Ho$_{2}$Fe$_{6}$BC$_{3}$ (#187); r2SCAN (remark: doubtful: it relaxed to a cell whose proportions differ from the given one's by over 8%); computed band gap: 0.00 eV
In2ZrCl6 (C2/m), (001) surface, 22.9 Å film; HSE06 (remark: doubtful: the cell may not be fully relaxed); electron affinity: 3.82 eV
zinc aluminum manganese sulfide (Zn$_{2}$Al$_{3}$MnS$_{8}$) (#166); BLYP; density of states within about 0.4 eV of the Fermi level: 0.235 states/eV per atom; spin polarisation near the Fermi level: 16.08 %; largest spin moment on one atom: 3.625 μB
La2C2N4ClF (Pm); optPBE-vdW; volume: 15.5 Å³ per atom
Zr$_{4}$Ag intermetallic (#87), (101) surface plane, d$_{slab}$ = 3.6 Å; r2SCAN; work function: 3.33 eV
double perovskite Ba$_{2}$YMoO$_{6}$; HSE06; density of states within about 0.4 eV of the Fermi level: 0.318 states/eV per atom
BaPt$_{2}$AsSb (#11), (010) surface plane, d$_{slab}$ = 6.9 Å; MACE-MPA-0 (machine-learned potential) (remark: doubtful: the cell's symmetry or starting geometry may have kept it from a lower structure); surface energy: 0.63 J/m²
NiAs-type AuSn, vanadium at the Au position, 1 out of 16; r2SCAN; spin polarisation near the Fermi level: 4.37 %; largest spin moment on one atom: 2.620 μB
L12 MnNi$_{3}$, vanadium at the Mn position, 1 out of 8; PBEsol+DMFT; largest lasting moment of a d shell in the paramagnet: 3.510 μB; largest instantaneous moment of a d shell: 3.676 μB
La2Cr2C3 (C2/m), Mo substituting for Cr, 1 in 8; HSE06 (remark: doubtful: it includes the strain energy of another functional's geometry); substitution energy: -0.88 eV
Li$_{2}$BeSiTe$_{4}$ (#82), Al at the Be position, 1 out of 4; HSE06 (remark: doubtful: it includes the strain energy of another functional's geometry); substitution energy: 0.95 eV
Mg$_{3}$Rh$_{2}$PdIn$_{3}$ intermetallic (#189), neutral Pd antisite on the In site, 27-atom simulation cell; HISS; density of states within about 0.4 eV of the Fermi level: 0.340 states/eV per atom